Computed values

Calculations on Mg2MnCdS2Te2 (Cm) with r²SCAN yield an electron effective mass of 0.25 m0.
Calculations on Ba2MgAl2As4 (C2/m) with HSE yield an electron effective mass of 0.31 m0.
Calculations on BeCdSe2 (I-42d, No. 122) with vdW-DF-cx yield an electron effective mass of 0.16 m0.
With GGA-PBEsol, we obtain for PbCdSn2SeS3 (Cm, No. 8) (remark: doubtful: the gap is so narrow that the bands may be inverted) an electron effective mass of 0.21 m0.
Calculations on Na2Pb2S3 (C2/m) with LDA yield an electron effective mass of 0.46 m0.
With HSEsol, we obtain for GdNbO4 (C2/c) (remark: doubtful) an electron effective mass of 1.30 m0.
Calculations on Pb5STe3Se (Imm2) with r²SCAN yield an electron effective mass of 0.19 m0.
With LDA, we obtain for scandium sesquiselenide (Sc2Se3) (P-3m1, No. 164) an electron effective mass of 0.64 m0.
Calculations on Hg2Zn3Te5 (Cm, No. 8) with GGA-PBEsol (remark: doubtful: the gap is so narrow that the bands may be inverted) yield an electron effective mass of 0.03 m0.
With SCAN, we obtain for SrSn2O3 (Cmcm) an electron effective mass of 0.17 m0.
Calculations on Rb3TlTa2S2Br10 (Pmm2, No. 25) with TPSS yield an electron effective mass of 1.21 m0.
With r2SCAN+rVV10, we obtain for PbSn3Se4 (Pm, No. 6) an electron effective mass of 0.20 m0.
Calculations on PdTl2Br4Cl2 (I4/mmm, No. 139) with GGA-PBEsol (remark: doubtful: the gap is so narrow that the bands may be inverted) yield an electron effective mass of 0.37 m0.
Calculations on CdZn4S2Te3 (R3m) with PBEsol+D3(BJ) yield an electron effective mass of 0.11 m0.
Calculations on BaSr3Bi2S (I4mm, No. 107) with SOGGA yield an electron effective mass of 0.07 m0.
Calculations on Cd2Mg2STe3 (Cm, No. 8) with r²SCAN yield an electron effective mass of 0.18 m0.
Calculations on NaLi2LaP2 (P-3m1) with r²SCAN yield an electron effective mass of 0.49 m0.
Calculations on InSbS (Cm, No. 8) with LDA yield an electron effective mass of 0.17 m0.
With GGA-PBEsol, we obtain for CdHgZn3S5 (Pm) an electron effective mass of 0.12 m0.
Calculations on a sheet of InGaSTe (R3m) (3 layers) with r2SCAN+D3(BJ)-ATM+SOC yield an electron effective mass of 0.20 m0.
With mBJ, we obtain for CsRbCuAuCl6 (I-4m2, No. 119) an electron effective mass of 0.46 m0.
With r²SCAN, we obtain for AlSiO3 (P-31m, No. 162) (remark: doubtful) an electron effective mass of 2.42 m0.
Calculations on Cu2Ga4P2Se3S (C2, No. 5) with GGA-PBEsol (remark: doubtful: the gap is so narrow that the bands may be inverted) yield an electron effective mass of 0.06 m0.
Calculations on La2AlGaO6 (P2_1/c, No. 14) with HISS yield an electron effective mass of 0.55 m0.
Calculations on Cs2GeSeTe (P2_1/m, No. 11) with GGA-PBEsol yield an electron effective mass of 0.30 m0.
With mTASK, we obtain for RhSbS3 (P2_1/m, No. 11) (remark: doubtful: the gap is so narrow that the bands may be inverted) an electron effective mass of 0.65 m0.
Calculations on Li2PbGeSe4 (I-42m, No. 121) with GGA-PBEsol (remark: doubtful) yield an electron effective mass of 0.32 m0.
Calculations on HfZrN2O (I4mm, No. 107) with r2SCAN+SOC (remark: doubtful) yield an electron effective mass of 0.36 m0.
Calculations on an isolated sheet of cadmium dibromide (CdBr2) (R-3m, No. 166) (2 layers) with HSE12s yield an electron effective mass of 0.32 m0.
Calculations on Ba2CuAsO (P21/m) with GGA-PBEsol (remark: doubtful) yield an electron effective mass of 0.32 m0.
With BLYP, we obtain for MgZnGa2Al2O8 (Imm2) an electron effective mass of 0.32 m0.
Calculations on Cs2KNaAu2As2 (Pm, No. 6) with GGA-PBEsol yield an electron effective mass of 0.41 m0.